Calculated properties

Within LDA, the (1 0 1) face of tetragonal Ga2V6C (space group I4/mmm) (17.6 Å thick film) (remark: doubtful: it includes the strain energy of another functional's geometry) is found to have a surface formation energy of 2.78 J/m2. Within r2SCAN, the (0 0 1) face of cubic SnTa (space group P213) (10.8 Å thick film) is found to have a surface formation energy of 1.40 J/m2. The (10-10) face of trigonal NiPtCo2Fe2 (space group P-3m1) (3.5 Å thick film) was studied in PBEsol+SOC, where its surface formation energy equals 2.44 J/m2. The (0 0 1) face of monoclinic InKGe2O6 (space group C2/c) (8.2 Å thick film) was studied in HISS (remark: doubtful: it includes the strain energy of another functional's geometry), where its surface formation energy equals 1.26 J/m2. Within r2SCAN, the (0 1 0) face of monoclinic TiZrTe3 (space group P21/m) (3.8 Å thick film) is found to have a surface formation energy of 0.46 J/m2. The (1 1 0) face of tetragonal CuCoTi2 (space group P4mm) (4.3 Å thick film) was studied in SevenNet-l3i5 (machine-learned potential), where its surface formation energy equals 1.58 J/m2. The (100) surface of RbLiSe (space group P4/nmm) (11.4 Å film) was studied in PBEsol, where its surface formation energy equals 0.38 J/m2. The (0 0 1) face of orthorhombic BeCsF3 (space group P212121) (19.4 Å thick film) was studied in r2SCAN, where its surface formation energy equals 0.15 J/m2. Within r2SCAN, the (11-20) face of trigonal InAg3Mg2 (space group P-3m1) (7.0 Å thick film) is found to have a surface formation energy of 0.83 J/m2. The (1 0 0) face of tetragonal Ni3Ti (space group I4/mmm) (5.3 Å thick film) was studied in TM (remark: doubtful: it includes the strain energy of another functional's geometry), where its surface formation energy equals 3.03 J/m2. Within WC, the (1 1 0) face of tetragonal AlAg4Sc5 (space group P4/mmm) (9.6 Å thick film) (remark: doubtful: it includes the strain energy of another functional's geometry) is found to have a surface formation energy of 1.32 J/m2. Within r2SCAN, the (1 1 0) face of tetragonal Zn4YSr3 (space group P4/mmm) (13.2 Å thick film) is found to have a surface formation energy of 0.69 J/m2. Within r2SCAN, the (0 1 0) face of orthorhombic Al5Rh6Mn (space group Cmmm) (18.9 Å thick film) is found to have a surface formation energy of 2.18 J/m2. The (11-20) face of rhombohedral Zr3N4 (space group R-3m) (3.4 Å thick film) was studied in PET-OMat-S (machine-learned potential), where its surface formation energy equals 1.55 J/m2. Within r2SCAN, the (010) surface of MgPdGa (space group Pnma) (6.3 Å film) is found to have a surface formation energy of 1.17 J/m2. Within MACE-MPA-0 (machine-learned potential), the (0 1 0) face of monoclinic Pb3S2Se (space group P21/m) (6.0 Å thick film) is found to have a surface formation energy of 0.10 J/m2.